Within r2SCAN meta-GGA, Ca3InN [Pm-3m] is found to have a r2SCAN electron-phonon resistivity at 300 K in the lowest-resistivity direction of 28.03 μΩ cm, a ratio of the largest to the smallest principal resistivity calculated with r2SCAN of 1.00, a r2SCAN electron-phonon resistivity at 77 K in the Ziman approximation of 5.08 μΩ cm, a temperature coefficient of resistivity (TCR) due to electron-phonon scattering at 300 K, calculated with r2SCAN of 0.359 % per K, a r2SCAN Drude scattering time τ at 300 K of 12.1 fs and a ħω_p (r²SCAN) of 3.80 eV.